Computed values

Within DFT (r2SCAN), W14VNb in Cmmm, No. 65 is found to have an average Bader volume per Nb atom of 13.3 Å^3, an average Bader volume per V atom of 10.4 Å^3 and an average Bader volume per W atom of 16.4 Å^3.